Computed values

## W3N (tungsten nitride) in P6_322
r2SCAN meta-GGA results
density of states N(E) averaged over approximately E_F ± 0.2 eV: 0.481 states/eV per atom

## Pt6Zn2N (platinum zinc nitride) in P4/mmm
DFT (PBEsol) results
enthalpy of formation: 0.05 eV atom⁻¹

## NaAgS (sodium silver sulfide) in Cmme
HSE06 hybrid DFT results
calculated E_g: 3.15 eV

## Lu2Rh3Ge in R-3m
MACE-MPA-0 (machine-learned potential) results
lowest zone-center optical phonon frequency (negative if imaginary): 65.32 cm-1

## In2AlAs2P in Cm
DFT (PBEsol) results
remark: doubtful
total (electronic + ionic) dielectric constant: 14.5

## Cd6Ga2N in Fm-3m
r²SCAN-L results
atomic volume: 20.2 Å³/atom

## triiron tetraselenide in Fd-3m
HSE12 results
remark: not the ground state
maximum spin magnetic moment on a single atom: 3.102 Bohr magnetons
expt.: Fe3Se4 (monoclinic, pseudo NiAs type, C2/m): ordered moment = 2.27 μB (powder, for Fe, 4.2 K, Fe(2) site, 4(i), neutron diffraction)

## NbSi2C3 in P3m1
DFT (PBEsol) results
(ρλ)_c: 16.42 10⁻¹⁶ Ω m²

## Ba2WO5 (barium tungsten oxide) in Pnma, +1% uniaxial deformation along [001]
r2SCAN meta-GGA results
strain energy: 0.609 meV per atom
uniaxial tensile stress (negative in compression): 1.238 GPa

## CsLiI2 (cesium lithium iodide) in P4/nmm, +3% uniaxial deformation along [001]
GW (G0W0 from r²SCAN) results
calculated E_g^dir: 5.994 eV

## InFeCl6 (indium iron chloride) in P-1
r2SCAN meta-GGA results
remark: doubtful
harmonic average of the effective mass of holes over crystal directions: 1.563 m_e

## ZrFeNiSi2 (zirconium iron nickel silicide) in I-4m2
RPA@r²SCAN results
enthalpy of formation: -0.65 eV atom⁻¹

## Sr4HfPbO8 (strontium hafnium lead oxide) in P2/m
DFT (PBEsol) results
calculated E_g^dir: 1.987 eV

## SnSi7 in Pm
DFT (PBEsol) results
average Sn-site bond length (4 nearest neighbors): 2.536 Å

## NaTlSSe in I212121
DFT (PBEsol) results
lowest zone-center optical phonon frequency (negative if imaginary): 47.23 cm-1

## TaVCo2Sb2 (tantalum vanadium cobalt antimonide) in P-4m2
TM results
atomic volume: 16.7 Å³/atom

## La2PdCu in Amm2
DFT (PBEsol) results
atomic volume: 24.3 Å³/atom

## Cd2ZnSeTe2 in I-4m2
DFT (PBEsol) results
c13: 40.30 GPa
c33: 61.81 GPa
c44: 23.66 GPa
Poisson's ratio (Voigt–Reuss–Hill average): 0.337
longitudinal wave velocity of the polycrystalline aggregate: 3.499 km/s
v_t (polycrystal): 1.734 km/s

## Hf4CuZn in P4/mmm
MACE-MPA-0 (machine-learned potential) results
lowest zone-center optical phonon frequency (negative if imaginary): 60.48 cm-1

## Cd5SSe3Te in R3m
DD-r²SCANH results
calculated E_g^dir: 1.131 eV

## Fe3GeAl2 in P4/mmm
HSE06 hybrid DFT results
remark: doubtful: the cell isn't fully relaxed
enthalpy of formation: 0.06 eV atom⁻¹

## KRhS2 (potassium rhodium sulfide) in P-3m1
PBEsol+SOC results
electron effective mass: 0.43 m_e

## InAl2P2Sb in Cm
DFT (PBEsol) results
remark: doubtful
electron effective mass: 0.35 m_e

## Ti-Ag-Al compound TiAgAl2 in P-6m2
DFT (PBEsol) results
density of states N(E) averaged over approximately E_F ± 0.2 eV: 0.461 states/eV per atom
mean magnitude of the group velocity on the Fermi surface: 3.931 10⁵ m/s
Hill shear modulus: 64.68 GPa
VRH Young's modulus: 163.4 GPa
c11: 186.4 GPa
c12: 74.68 GPa